Computed values

Formula; Space group; System; Functional; Remark; Result
Cs2PdF6; P-3m1; at 20 GPa; r²SCAN; -; calculated band gap 2.7 eV
Al2BP3; P3m1; +2% uniaxial strain along [0001]; DD-RSH-CAM; -; calculated band gap 1.7 eV
NiPdAu2Sn8; #139; -; MACE-MPA-0 (machine-learned potential); -; average volume per atom 24 A^3/atom
MgYNi2Ga2; P-3m1; -; PET-OMat-S (machine-learned potential); -; "Voigt–Reuss–Hill shear modulus 39.05 GPa; isotropic Young's modulus in the Voigt–Reuss–Hill (VRH) scheme 102.5 GPa; elastic modulus C11 176.1 GPa; elastic modulus C12 76.62 GPa; elastic modulus C13 57.92 GPa; elastic modulus C33 110.8 GPa"
In2PbBr6; #146; -; r²SCAN; without LO-TO splitting; highest-frequency Γ mode without LO–TO splitting 181 cm^-1
chalcopyrite AgInS2; #122; -; r2SCAN+D4; doubtful: it includes the strain energy of another functional's geometry; heat of formation -0.6 eV per atom
V2SiO5; #141; -; MACE-MPA-0 (machine-learned potential); -; average volume per atom 12 A^3/atom
BaSr3Hf4O12; #123; -; PBEsol; doubtful: two programs disagree under PBEsol; heat of formation -3.4 eV per atom